We ran r2SCAN meta-GGA on ZrCoGa [P-62m] and found that its volume is 15 A^3/atom. We ran r2SCAN+rVV10 on Ta2TeSe3 [Pm] (remark: the magnetic order is undecided) and found that its magnetic moment is 0.0 Bohr magnetons per atom. We ran HSE06 hybrid DFT on Cs2SnSe3 [C2/m] and found that its calculated band gap is 2.8 eV. When BiPd6Te3 [C2/m] is calculated with r2SCAN meta-GGA, the magnetic moment is 0.0 Bohr magnetons per atom.